Computed values

Ba substituting for Cs in CsAlTe3 (P21/c) (1 in 8) was studied in EV93, where its cell spin magnetic moment equals 1.007 μ_B and its maximum atom-resolved spin moment equals 0.270 μ_B.
Within PBEsol, a neutral titanium vacancy (VTi) (site 2 of 3) in orthorhombic In6Ti5 (Immm, orthorhombic) (supercell of 33 atoms) is found to have a N(E) within ~0.4 eV of E_F of 0.852 states/eV per atom.
tetragonal AlRh4(110) surface (I4/m, tetragonal) (film thickness 12.6 Å) was studied in PBEsol, where its work function Φ equals 4.9 eV.
trigonal Br6LiRb2Rh(10-10) surface (P-3m1, trigonal) (film thickness 6.3 Å) was studied in PBEsol, where its calculated smallest direct gap equals 1.474 eV.
AuCu7Sn8 (P-3m1) was studied in r2SCAN+D3(BJ)-ATM+SOC, where its N(E) within ~0.4 eV of E_F equals 0.314 states/eV per atom.
cubic AgAu3Sb4Sn4 (P-43m, cubic) was studied in optB88-vdW, where its calculated bandgap energy equals 0.0 eV.
Within GW (G0W0 from r2SCAN), MgCdZn6S8 (P-42m) is found to have a calculated max. energy gap near E_F of 3.509 eV and a calculated gap between the highest occupied and lowest unoccupied levels of 3.509 eV.
Within TM, selenium incorporated on the carbon sublattice (SeC) (site 2 of 2) in monoclinic C3Hf8N2 (C2/m, monoclinic) (1-in-6 replacement) (remark: doubtful: it includes the strain energy of another functional's geometry) is found to have a substitution energy E_sub of 2.8 eV.